trigonal Fe6BSi2 [P31m], neutral missing iron atom (14-fold site), relative to the pure elements, supercell of 27 atoms; PET-OMat-S (machine-learned potential); E_f 1.80 eV
HfWO4 [P4/nmm], (100) surface, 5.3 Å film; vdW-DF-cx (remark: doubtful: the cells may differ in a second way, such as a distortion that only some of them made, so their differences needn't come from the stated change); work function φ 3.28 eV
Ru4Ir4Co [I4/mmm], (100) surface, 8.0 Å film; r2SCAN; density of states within about 0.2 eV of the Fermi energy 1.145 states/eV per atom; DOS spin polarization near EF -10.51 %; largest atomic spin magnetic moment 1.785 μB
trigonal Ru3P2 [P-3m1]; LDA; density of states within about 0.4 eV of the Fermi energy 0.575 states/eV per atom
Sc2Ga3AlN6 [C2/m], (100) surface, 4.5 Å film; GW (G₀W₀@PBEsol); calculated band gap 1.27 eV
orthorhombic In5Rh2Ba (010) surface [Immm], 15.6 Å thin film; PBEsol; density of states within about 0.2 eV of the Fermi energy 0.528 states/eV per atom
rhombohedral Cu2Pt2Co [R-3m]; PBEsol; net spin moment 0.43 μB/atom
B2 CdCa [Pm-3m]; r²SCAN+SOC; calculated band gap 0.00 eV
orthorhombic BaGeAsP [I2_12_12_1]; LDA (remark: doubtful: it includes the strain energy of another functional's geometry); formation energy from the elements -0.57 eV/atom
ZnTe [F-43m], Si substituting for Te, 1 in 16; PBEsol (remark: doubtful: the moment doesn't fit the electron count, so bands are partly filled on this k-mesh); total magnetic moment per cell 0.881 μB; largest atomic spin magnetic moment 0.149 μB
cubic AlCu4Zr [F-43m], silicon incorporated on the aluminum sublattice, substituted fraction x = 1/4; PBEsol; ΔE_sub 0.86 eV
triclinic SnInSe3 [P-1], neutral selenium on the indium site, relative to the pure elements, supercell of 30 atoms; LDA (remark: doubtful: it includes the strain energy of another functional's geometry); E_f 1.97 eV
Sc2Se3 [P21/m], (010) surface, 3.8 Å film; mBEEF; ionisation energy 6.54 eV
monoclinic Al2In3P3Sb2 (010) surface [Cm], 4.2 Å thin film; r2SCAN; surface energy σ 0.50 J/m²
orthorhombic ordered PbSe0.5Te0.5 (100) surface [Pmn2_1], 11.4 Å thin film; TM; ionisation energy 4.63 eV
orthorhombic Al3MoNb12 [Pmmm], neutral missing niobium atom (site 1 of 5), 32-atom host supercell; HSE06; density of states within about 0.4 eV of the Fermi energy 0.808 states/eV per atom
monoclinic SnWS2Se2 [Cm], 2D sheet, 1-layer-thick film; r²SCAN-L; density of states within about 0.2 eV of the Fermi energy 0.316 states/eV per atom
orthorhombic Cu3Ni2Zr [Cmmm]; r2SCAN; cell length a 4.738 angstrom; lattice constant b 8.203 angstrom; c 4.048 angstrom; D_calc 8.428 g/cm^3; average nearest-neighbor distance ⟨dNN⟩ 2.454 angstrom; Zr–neighbour distance averaged over the 6 closest atoms 2.735 angstrom
rhombohedral CuLaO3 [R-3c], cobalt incorporated on the copper sublattice, substituted fraction x = 1/8; r2SCAN; cell length a 5.502 angstrom; c 13.16 angstrom; avg. dopant–NN distance (6 neighbors) 1.929 angstrom; ΔV_atom/V_atom 0.397 %
monoclinic Ga2Ag7Au2 (010) surface [C2/m], 12.0 Å thin film; r²SCAN+SOC; work function φ 4.43 eV
monoclinic BiLaRb2S4 [P2/m], neutral bismuth on the lanthanum site, relative to the pure elements, supercell of 32 atoms; PBEsol; E_f 4.38 eV
WIr3 [Pm-3m], Mo substituting for W, 1 in 8; r2SCAN; cell length a 3.876 angstrom; avg. dopant–NN distance (12 neighbors) 2.743 angstrom; ΔV_atom/V_atom -0.068 %
orthorhombic Rb4FrH5 [Immm], oxygen incorporated on the hydrogen sublattice (site 1 of 3), substituted fraction x = 1/15; r2SCAN; calculated widest band gap in the vicinity of the Fermi level 2.490 eV; calculated HOMO-LUMO energy gap ΔEHL 0.617 eV
A-site-ordered perovskite Cu3Fe4YO12, iridium incorporated on the iron sublattice, substituted fraction x = 1/8; r2SCAN; cell length a 7.315 angstrom; avg. dopant–NN distance (6 neighbors) 1.965 angstrom; ΔV_atom/V_atom 1.393 %
LaO2 [Immm], (100) surface, 11.1 Å film; PBEsol; calculated minimum direct band gap 1.395 eV
trigonal Hf5S2Se6Te2 [P3m1], arsenic incorporated on the tellurium sublattice (site 1 of 2), substituted fraction x = 1/6; HSE06+D3(BJ); density of states within about 0.4 eV of the Fermi energy 0.081 states/eV per atom
FrAlGe [P4/nmm]; r2SCAN (remark: doubtful); density of states within about 0.4 eV of the Fermi energy 0.142 states/eV per atom
tetragonal AlZn2SrSi [I4mm]; r²SCAN+D3(BJ); average volume per atom 19.4 Å3/atom
cubic CaF2 (311) surface, 4.9 Å thin film; SG4 (remark: doubtful: it includes the strain energy of another functional's geometry); surface energy σ 0.96 J/m²; vs experiment: CaF2 (Fm-3m): surface energy = 0.45 J/m² (298 K)
monoclinic Al4GaP2Sb3 (010) surface [Cm], 6.2 Å thin film; HSE06; surface energy σ 0.70 J/m²
monoclinic Ir8Fe3 (100) surface [C2/m], 8.1 Å thin film; HSE06; net spin moment 1.11 μB/atom
tetragonal PtRh2 (100) surface [I4/mmm], 6.8 Å thin film; r²SCAN+SOC (remark: doubtful: it includes the strain energy of another functional's geometry); surface energy σ 2.42 J/m²